Calculated properties

With r²SCAN, we obtain for the bismuth palladium oxide BiPdO$_3$ in No. 11 a shortest Pd–O distance of 1.99 Å and a shortest Bi–O distance of 2.12 Å.

Calculations on the palladium rhodium fluoride PdRhF$_6$ in No. 14 with r²SCAN yield a shortest Rh–F distance of 1.95 Å and a shortest Pd–F distance of 2.00 Å.

With r²SCAN, we obtain for NbRhAs in Pnma a shortest Rh–As distance of 2.42 Å and a shortest Nb–As distance of 2.64 Å.

With r²SCAN, we obtain for nickel monoaluminide in No. 12 a shortest Ni–Al distance of 2.44 Å.

Calculations on Cu$_2$ZrSb$_2$O$_4$Se$_2$ in No. 139 with r²SCAN yield a shortest Sb–O distance of 2.23 Å, a shortest Zr–O distance of 2.24 Å and a shortest Cu–Se distance of 2.49 Å.

Calculations on the rubidium potassium silver phosphide RbKAgP in No. 11 with r2SCAN+rVV10 yield a shortest Ag–P distance of 2.44 Å, a shortest K–P distance of 3.33 Å and a shortest Rb–K distance of 3.40 Å.

With r²SCAN, we obtain for LaMg2Al10 in Fmmm an Al–Al nearest-neighbor distance of 2.68 Å, a Mg–Mg nearest-neighbor distance of 2.76 Å and a shortest La–Al distance of 3.36 Å.

With r²SCAN, we obtain for Ba3Sc2NpO9 in P-3m1 a shortest Sc–O distance of 2.04 Å, a shortest Np–O distance of 2.06 Å and a shortest Ba–O distance of 2.88 Å.

Calculations on the Sc-Mg-Pd-In compound Sc$_2$MgPd$_4$In in No. 123 with r²SCAN yield a shortest Mg–Pd distance of 2.80 Å, a shortest Sc–Pd distance of 2.80 Å and a shortest Pd–In distance of 2.83 Å.

With r²SCAN, we obtain for Li2PaSe3 in Immm a shortest Li–Se distance of 2.81 Å and a shortest Pa–Se distance of 2.85 Å.

Calculations on the Ca-Gd-Ni-Zn compound CaGdNi$_2$Zn in No. 44 with r²SCAN yield a shortest Ni–Zn distance of 2.49 Å, a shortest Ca–Ni distance of 2.88 Å and a shortest Gd–Ni distance of 2.93 Å.

Calculations on BaZnAsH in P3m1 with r²SCAN yield a shortest Zn–H distance of 1.71 Å, a shortest Zn–As distance of 2.55 Å and a shortest Ba–H distance of 2.57 Å.

With r2SCAN+U, we obtain for Pu4ZrO10 in R-3m a shortest Zr–O distance of 2.15 Å and a shortest Pu–O distance of 2.30 Å.

Calculations on BiFe(SeO$_3$)$_3$ in No. 19 with r2SCAN+U yield a shortest Se–O distance of 1.69 Å, a shortest Fe–O distance of 1.98 Å and a shortest Bi–O distance of 2.21 Å.

With r²SCAN, we obtain for the strontium aluminum germanide SrAl$_2$Ge$_2$ in No. 164 a shortest Al–Ge distance of 2.56 Å and a shortest Sr–Ge distance of 3.18 Å.

With r²SCAN, we obtain for niobium indium carbide in No. 166 a shortest Nb–C distance of 2.18 Å and a shortest Nb–In distance of 3.06 Å.